First-principles data

fluorinated monoclinic HfO2(-111) with 18.3 × 10¹⁴ F atoms/cm², one impact of a neutral 25 eV F atom, 0° incidence (along the normal), aimed 0.1 Å from the top Hf atom, passing an F 1.8 Å above the top at 0.54 Å and an Hf at the top at 0.10 Å, slab temperature 0 K
functional: r²SCAN molecular dynamics
remark: one trajectory, not a mean
max. F depth relative to the highest host atom (positive below, negative above): -1.07 Å
projectile–F distance of closest approach: 1.11 Å
projectile–Hf distance of closest approach: 1.75 Å
projectile–O distance of closest approach: 1.68 Å
max. recoil energy (target O atoms): 4.45 eV
max. recoil energy (target Hf atoms): 1.02 eV

tetragonal (P42/nmc) ZrO2 with S on 1.56% of the anion sites, stress-free, Zr32O63S cell
functional: DFT (PBEsol)
remark: not checked against measurements; the tetragonal cell is distorted, and is tetragonal only on average; the atoms moved further after the cell was relaxed, which leaves some stress
average high-frequency dielectric constant ε_∞: 5.61

hafnium silicate (space group I41/amd), Cu atom occupying a Hf lattice site, charge +1, spin 2, about C1 symmetry, nucleus: Cu with 5 O at 1.93 to 2.06 Å, part of the defect and with the most spin
functional: DD-PBE0 on HSE06 geometries
remark: transition-metal guests' couplings missed their lab check; a lower, rearranged state exists; much of the isotropic part may be the PAW potential's error; the orbital term is left out, and may be large
⁶³Cu isotropic hyperfine constant: -142 MHz

amorphous SiO2 on amorphous InGaZnO4, O atom (bonded to 1 Ga at 1.85 Å, 1 Zn at 1.92 Å and 1 In at 2.12 Å; 2.8 Å from the defect's centre; 4.1 Å into the amorphous InGaZnO4 from the interface) at an O vacancy (charge +2; 2.2 Å into the amorphous InGaZnO4 from the interface) in a stack
functional: HSE06 hybrid DFT
remark: one small model of the interface; includes a wider rearrangement of the stack; an unsure alignment; the defect has rebonded away from its first site
ground-state intrinsic atomic orbital charge q_IAO of O: -0.95 e

Ir(111), with a quarter layer of O in fcc hollows (2×2), surface Ir atom (bonded to 9 Ir, and to O of the adsorbate; 1.2 Å below the adsorbate-free surface's top heavy atom) beside intact adsorbed SiMe3(OH), coverage 0.98 per nm²
functional: r²SCAN ΔSCF on r²SCAN+rVV10 geometries
remark: its lab check passed, but had no case like this
Ir 4f7/2 binding energy (referenced to the Fermi level, calibrated to one measured line): 60.46 eV
ΔE_B(Ir 4f7/2) relative to the substrate line: -0.35 eV
Ir 4f7/2 BE shift from the substrate line (initial-state part only): -0.36 eV
relaxation contribution to the Ir 4f7/2 chemical shift with respect to the substrate peak: 0.01 eV

corundum (alumina), Hf–Mg complex (Hf(Al)–Mg(Al)), charge 0, atom: Hf with 6 O at 1.95 to 2.15 Å, part of the defect
functional: HSE06 ΔSCF on r²SCAN geometries
remark: such values missed their lab check, which had only other elements; the frozen core may make Hf's shifts 10 to 20% too large
Hf 4f BE shift referenced to the hafnium-on-aluminum defect with charge +1: -0.52 eV

silver diffusion along the coincidence-site-lattice interface between rhodium (111) and titanium-terminated TiN(111), domain-matched at 16:13 surface unit cells, 13.9° twist, TiN carrying strains of -0.4% and -0.4%
functional: RPBE
remark: the same calculation in r2SCAN missed its lab check; an idealized interface; metastable, as the host can rebuild around the defect
E_seg relative to the most stable bulk Rh site (negative = bound): -0.33 eV

scandium trialuminide (space group Pm-3m), random substitution of aluminum by tungsten, 8% of Al sites, equivalent to 5.8 per 100 total lattice sites
functional: DFT (PBEsol)
typical nearest-neighbor distance d(W–W): 3.04 Å
typical interatomic distance from tungsten to the closest scandium atom: 2.87 Å
typical interatomic distance from tungsten to the closest aluminum atom: 2.76 Å
typical nearest-neighbor distance d(Sc–Sc): 4.04 Å
typical interatomic distance from scandium to the closest aluminum atom: 2.85 Å
typical nearest-neighbor distance d(Al–Al): 2.83 Å

a free-standing (010) film of 6 cation layers cut from polar orthorhombic (Pca21) ZrO2, polar axis c, 2×1 cell, bare, doped with 2 Gd for Zr and 1 O vacancy per 54 Å² cell, dopants in the middle layers
functional: r²SCAN on r²SCAN+rVV10 geometries
remark: not checked against measurements; the doped film is only metastable; includes a rearrangement of a face
E_sol (from bixbyite Gd2O3, releasing m-ZrO2): -0.212 eV per Gd
magnitude of the doping-induced change in the vacuum-level step: 0.11 eV

gas-phase dissociative ionization e⁻ + VH(NHMe)3 → VH(NHMe)2⁺ + NHMe + 2 e⁻
functional: r²SCAN-D4//ωB97X-D3(BJ)
remark: not checked against measurements
thermodynamic threshold (T = 0 K): 9.82 eV

amorphous In-Zn-O with In:Zn = 2:1, In atom (neighbours O at 2.04, 2.05, 2.15, 2.31 and 2.34 Å; nearest metal In at 3.32 Å; 2.58 Å from the defect) at interstitial H (charge +1; as a hydroxyl; nearest metals In at 2.6 Å, In at 2.7 Å, In at 2.8 Å, In at 2.9 Å and In at 3.0 Å)
functional: r²SCAN ΔSCF
remark: not checked against measurements; a learned potential made the glass; without the cell's charged background, about 0.2 eV higher per unit of positive charge
In 3d core-level shift (CLS) from the mean In binding energy in the pristine film: 0.42 eV

amorphous Ga-Zn-O with Ga:Zn = 1:2, Ga atom (neighbours O at 1.85, 1.87 and 1.91 Å; H at 1.58 Å; nearest metal Zn at 2.96 Å; 1.58 Å from the defect) at an O vacancy holding two H (charge +2; as one H on metal and a hydroxyl; the missing O was bonded to 1 Ga and 3 Zn; nearest metals Ga at 1.7 Å, Zn at 2.3 Å, Zn at 2.8 Å, Zn at 3.0 Å and Zn at 3.4 Å)
functional: HSE06 ΔSCF on r²SCAN geometries
remark: not checked against measurements; a learned potential made the glass; without the cell's charged background, about 0.2 eV higher per unit of positive charge
Ga 2p core-level shift (CLS) from the mean Ga binding energy in the pristine film: -0.04 eV